DFT (PBEsol) predicts that a 4-atom Bi cluster on Ru(0001), with a full layer of H in fcc hollows (unreacted with the surface) (remark: the same calculation in r2SCAN+rVV10 missed its lab check) has a heaped or upright minus flat-lying energy difference of 1.50 eV.
r2SCAN on HSE06 geometries gives a sodium atom occupying a zinc lattice site next to a silver atom occupying a zinc lattice site in B4 ZnO (charge 0, spin 1, about Cs symmetry, nucleus: Zn with 4 O at 1.95 to 1.96 Å, 3.35 Å from the atom with the most spin, mean of 2 alike) a spin density integrated over the atom's Voronoi cell of 0.011 electrons.
r2SCAN+rVV10 gives the reaction Al-N-H* + AlMe3 → Al-N-AlMe2* + CH4 (next cycle's ligand exchange; following N-H* + AlMe3 → N-AlMe2* + CH4 and then N-AlMe2* + NH3 → N-AlMe(NH2)* + CH4 and then N-AlMe(NH2)* + NH3 → N-Al(NH2)2* + CH4; the grafted Al is bonded to one N and two NH2 of the surface) on β-Si3N4(0001) with 6.0 NH2 and 6.0 NH per nm² (1.50 nm² cell) (remark: this method missed its lab check on barriers; other bonds change too) an E_a (from the adsorbed state) of 1.10 eV, an E_TS relative to the separated reactants of -0.70 eV and a reverse activation barrier E_a,r with respect to the adsorbed products of 1.80 eV.
HSE06 ΔSCF on r2SCAN geometries predicts that a hydrogen interstitial next to a hydrogen interstitial in cubic Sc2O3 (Ia-3, No. 206) (charge 0, atom: O with 4 Sc at 2.07 to 2.17 Å, 2.2 Å from the defect) (remark: such values missed their lab check) has a binding-energy shift of the O 1s photoemission peak from its position in the defect-free material of -0.09 eV.
ωB97M-V/C-PCM//B3LYP-D4 predicts that Si–Si bond scission by NH2O⁻ in water for the silicon model cluster SiF3–SiH3 (extra explicit waters: 3, etchant: 1 M, mechanism: associative) (remark: this method missed its lab check) has a ΔG_RC relative to isolated reactants (T = 25 °C) of 39.6 kJ/mol, a Gibbs free energy of the first intermediate (adduct) relative to the separated reactants at 25 °C of -36.9 kJ/mol, a Gibbs energy change from the separated reactants to transition state 2 (formation of the Si–O bond accompanied by hydrogen transfer) at 25 °C of -20.0 kJ/mol, a ΔG of the second intermediate vs. separated reactants (adduct, 25 °C) of -69.0 kJ/mol, a Gibbs energy ΔG of the Si–N bond-breaking transition state TS3 at 25 °C referenced to infinitely separated reactants of -54.6 kJ/mol and a free energy of adduct intermediate IM3 with respect to the isolated reactants at 25 °C of -90.2 kJ/mol.
DD-r2SCAN predicts that a fluorine atom occupying an oxygen lattice site in rutile TiO2 (P4_2/mnm, No. 136) (total magnetic moment 0 μB for q = +1 and 1 μB for q = 0) (remark: depends on the cell's size; from an extrapolated curve; such values missed their lab check) has a Franck–Condon relaxation energy in charge state 0 after a vertical transition from charge state +1 of 0.88 eV and a Huang–Rhys factor on the q = 0 potential energy surface, starting from the q = +1 structure of 22.
rev-vdW-DF2//r2SCAN+rVV10 gives the reaction 1/2 O2(g) → O(surface) on H-saturated 4H-SiC(000-1) (one H on each topmost C) after 2.0 O/nm² of adsorption (A = 0.98 nm² per surface cell) (remark: r2SCAN+rVV10 missed its lab check on metals; a rebuilt layer, which a real surface needn't reach; on the hexagonally stacked one of this polytype's two terraces) a mean ΔE_rxn from zero up to this coverage of -2.12 eV and a mean ΔE_rxn from 1.0 nm⁻² up to this coverage of -2.35 eV.
PBEsol on rescaled r2SCAN geometries predicts that a boron interstitial in Ta2AlC (P6_3/mmc, No. 194) (most stable site, B takes a site of C and pushes that atom out, B next to 6 Ta, host C displaced off the lattice sites, B taken from α-rhombohedral B) (remark: not checked against measurements; the lowest interstitial has a host atom off its site, which may take a high barrier to reach; in the undisturbed crystal it would dissolve less, bind to vacancies more strongly and perhaps move faster) has a solution energy E_sol excluding zero-point energy of 1.17 eV.